Sr₂TaNO₃ in Cmcm, (010)-plane biaxial strain: -1.2% / DFT (r2SCAN) / static relative permittivity 69.7